DFT results

rhombohedral Hf₂CN [R3̄m], neutral C vacancy defect, 28-atom cell, from the pure elements by MACE-MPA-0 (machine-learned potential) → defect formation enthalpy ΔH_f 2.15 eV
hexagonal TaSiC₂ [P6₃mc] by MACE-MPA-0 (machine-learned potential) → modulus of rigidity (Hill average) 55.70 GPa, VRH-averaged elastic modulus E 150.0 GPa, C11 267.5 GPa, C12 115.4 GPa, C13 117.5 GPa, C33 234.2 GPa
2H-WSSe [P6₃mc], neutral W self-interstitial, 24-atom cell, from the pure elements by r²SCAN+rVV10 (remark: doubtful: the cells may differ in a second way, such as a distortion that only some of them made, so their differences needn't come from the stated change) → defect formation enthalpy ΔH_f 4.44 eV
tetragonal InAu [P4/mmm], (110) face, 10.7 Å film by PET-OMAD-S (machine-learned potential) → surface energy σ 0.46 J/m2
tetragonal Cs₂IBr [P4/mmm] by AM05 → calculated band gap 4.03 eV
vacancy-ordered double perovskite Rb2TiCl6 [Fm-3m], (111) surface, 11.8 Å film by DFT-PBEsol → calculated lowest direct bandgap 2.182 eV
delafossite copper indium oxide [R3̄m], (112̄0) face, 6.6 Å film by MACE-MPA-0 (machine-learned potential) → surface energy σ 0.81 J/m2
trigonal Al₂InP₃ [P3m1], (112̄0) face, 6.0 Å film by PBEsol+D3(BJ) (remark: doubtful: it includes the strain energy of another functional's geometry) → surface energy σ 1.19 J/m2
rhombohedral Ti₂CN [R3̄m], neutral N vacancy defect, 28-atom cell by DFT-PBE → mean outward relaxation of the nearest neighbours around the defect 0.083 Å, greatest distance moved by any host atom 0.087 Å
hexagonal silicon carbide [P6̄m2], neutral O at an interstitial site, 36-atom cell by DFT (LDA) (remark: doubtful: the moment doesn't fit the electron count, so bands are partly filled on this k-mesh) → net spin magnetic moment per cell 0.698 μB, maximum local spin moment 0.211 μB
zinc-blende gallium nitride, Ga-site Eu, 1 in 16 by MACE-MPA-0 (machine-learned potential) → substitution energy 0.68 eV
monoclinic Nb₄S₃Se₂Te₃ [Pm] by PBE+D3(BJ) → mass per unit volume 6.447 g/cc, mean nearest-neighbour distance 2.555 Å, cell length a 5.991 Å, cell parameter along the b axis 3.398 Å, c-axis lattice parameter 12.90 Å, conventional unit cell angle β 98.60 deg